First-principles data

crystal & system & method & remark & result \\
\hline
amorphous TiO2 with 4.1 OH per nm² & reaction [C6H6N]* + MoO2Cl2 → Cl* + [C6H6N]MoO2Cl at a full inhibitor layer of aniline (bound by aniline + OH* → C6H6N* + H2O; 2.7 per nm²), less one molecule per cell,, 1.46 nm² cell & HSE06-D3(BJ)//r²SCAN+rVV10 & not checked against measurements; a higher saddle may lie on the way; an unconfirmed saddle; one patch of a glass that a learned potential made & TS energy relative to separated reactants -1.01 eV; reaction barrier from the adsorbed state 0.55 eV \\
TiN(111), with a full layer of O in the places of the next N, and H on one O in three, carrying the product of O-H* + MoO2Cl2 → O-MoO2Cl* + HCl & reaction MoO2Cl* + H2 → MoHOCl(OH)*, supercell area of 0.93 nm² & RPBE//r²SCAN+rVV10 & not checked against measurements; a structure isn't fully relaxed; the reference surface relaxed to a lower form; the surface rearranged as it relaxed & TS energy relative to separated reactants 1.25 eV; energy of the adsorbed products relative to the separated reactants 0.22 eV \\
non-crystalline HfO$_2$ with 6.7 surface OH groups per square nanometer & reaction O-H* + HfCl4 → O-HfCl3* + HCl at a full inhibitor layer of (dimethylamino)trimethylsilane (bound by SiMe3(NMe2) + H* → SiC3H9* + C2H7N; 2.5 per nm²), less one molecule per cell,, supercell area of 1.19 nm² & r²SCAN+rVV10 & not checked against measurements; from a constrained structure, not a true saddle; one patch of a glass that a learned potential made; the products lie above the transition state & TS energy relative to separated reactants -0.97 eV; transition-state destabilization by the inhibitor (positive if raised), inhibited minus uninhibited surface at their respective best sites 0.68 eV \\
bare Ru(0001) & reaction [C2H3O2]* + RuCpEt(CO)2 → [C2H3O2]Ru(C5H5)Et(CO)* + CO (RuCpEt(CO)2 = dicarbonyl(cyclopentadienyl)(ethyl)ruthenium) at a full inhibitor layer of acetic acid (bound by AcOH → C2H3O2* + ½ H2; 7.6 per nm²), less one molecule per cell,, 1.57 nm² cell & rev-vdW-DF2//r²SCAN+rVV10 & not checked against measurements; from a constrained structure, not a true saddle & TS energy relative to separated reactants 2.54 eV; reaction barrier from the adsorbed state 2.97 eV \\
amorphous Al2O3 with 7.2 OH per nm² & reaction O-H* + AlMe3 → O-AlMe2* + CH4 (AlMe3 = trimethylaluminium) at a full inhibitor layer of aniline (bound by aniline + OH* → C6H6N* + H2O; 4.5 per nm²), less one molecule per cell,, 1.11 nm² cell & ωB97M-V//r²SCAN+rVV10 & not checked against measurements; one patch of a glass that a learned potential made; the slab has a lower form & TS energy relative to separated reactants 0.14 eV; reaction barrier from the adsorbed state 1.24 eV; transition-state destabilization by the inhibitor (positive if raised), inhibited minus uninhibited surface at their respective best sites 1.47 eV; energy of the adsorbed products relative to the separated reactants -1.99 eV; ΔE$_r$ for non-interacting reactants going to non-interacting products -2.09 eV \\
NH$_2$/NH-terminated amorphous Si$_3$N$_4$ (4.3 NH$_2$/nm², 4.3 NH/nm²) & reaction N-H* + HfCl4 → N-HfCl3* + HCl at a full inhibitor layer of butanal (bound by butanal → C4H8O*; 0.9 per nm²), supercell area of 1.16 nm² & HSE06-D3(BJ)//r²SCAN+rVV10 & not checked against measurements; from a constrained structure, not a true saddle; its edge-sharing tetrahedra may be unusually reactive; one patch of a glass that a learned potential made; the slab has a lower form & TS energy relative to separated reactants -1.44 eV; reaction barrier from the adsorbed state 0.72 eV; transition-state destabilization by the inhibitor (positive if raised), inhibited minus uninhibited surface at their respective best sites 0.06 eV \\
amorphous SiO2 with 4.1 OH per nm² & reaction [C2H3O2]* + MoO2Br2 → Br* + [C2H3O2]MoO2Br at a full inhibitor layer of acetic acid (bound by AcOH + OH* → C2H3O2* + H2O; 3.4 per nm²), 1.45 nm² cell & HSE06-D3(BJ)//r²SCAN+rVV10 & not checked against measurements; a higher saddle may lie on the way; an unconfirmed saddle; one patch of a glass that a learned potential made; the slab has a lower form & TS energy relative to separated reactants 0.93 eV; reaction barrier from the adsorbed state 1.86 eV \\
bare W(110) & reaction AlMe2(OiPr) → AlC4H10O* + CH3* (AlMe2(OiPr) = isopropoxodimethylaluminium) at a full inhibitor layer of (dimethylamino)trimethylsilane (bound by SiMe3(NMe2) → SiC5H14N* + ½ H2; 2.0 per nm²), less one molecule per cell,, 1.48 nm² cell & r²SCAN+rVV10 & not checked against measurements; from a constrained structure, not a true saddle & TS energy relative to separated reactants -2.90 eV; transition-state destabilization by the inhibitor (positive if raised), inhibited minus uninhibited surface at their respective best sites 0.08 eV \\
Cu (111), bare & reaction [C4H9S]* + Si2Cl6 → Cl* + [C4H9S]Si(SiCl3)Cl2 at a full inhibitor layer of butanethiol (bound by BuSH → C4H9S* + ½ H2; 6.1 per nm²), less one molecule per cell,, supercell area of 1.48 nm² & optB88-vdW//r²SCAN+rVV10 & not checked against measurements & TS energy relative to separated reactants 1.35 eV; reaction barrier from the adsorbed state 2.16 eV; energy of the adsorbed products relative to the separated reactants -0.25 eV; ΔE$_r$ for non-interacting reactants going to non-interacting products 0.55 eV \\
Mo (110), bare & reaction Mo(MeCp)(CO)2(NO) → O* + C8H7MoNO2* (Mo(MeCp)(CO)2(NO) = dicarbonyl(methylcyclopentadienyl)(nitrosyl)molybdenum) at a full inhibitor layer of butanethiol (bound by BuSH → C4H9S* + ½ H2; 5.9 per nm²), supercell area of 1.54 nm² & r²SCAN+rVV10 & not checked against measurements; the top may be a constrained point on the way into the layer & TS energy relative to separated reactants 3.40 eV; transition-state destabilization by the inhibitor (positive if raised), inhibited minus uninhibited surface at their respective best sites 10.18 eV \\